[PET-OMAD-S (machine-learned potential)] tetragonal WTa2Pt [P4/mmm, tetragonal], keeping the WMo2Pt lattice: Hill-averaged shear modulus GH = 59.45 GPa, polycrystalline Young's modulus (Hill) = 169.5 GPa, C11 = 391.9 GPa, C12 = 384.2 GPa, C13 = 361.4 GPa, C33 = 420.5 GPa
[DFT (LDA)] rhombohedral LiSnAs [R-3m, rhombohedral]: Hill-averaged shear modulus GH = 30.62 GPa, polycrystalline Young's modulus (Hill) = 75.32 GPa, C11 = 94.92 GPa, C12 = 33.99 GPa, C13 = 26.27 GPa, C33 = 64.99 GPa
[PET-OMat-S (machine-learned potential)] cubic ScRhNiCd [F-43m, cubic]: Hill-averaged shear modulus GH = 38.21 GPa, polycrystalline Young's modulus (Hill) = 104.0 GPa, C11 = 147.8 GPa, C12 = 113.3 GPa, C44 = 64.58 GPa, polycrystalline Poisson's ratio ν (Hill average) = 0.361
[MACE-MPA-0 (machine-learned potential)] cubic Cs2SrMnBr6 [Fm-3m, cubic]: Hill-averaged shear modulus GH = 9.88 GPa, polycrystalline Young's modulus (Hill) = 25.80 GPa, C11 = 35.58 GPa, C12 = 15.48 GPa, C44 = 9.76 GPa, polycrystalline Poisson's ratio ν (Hill average) = 0.306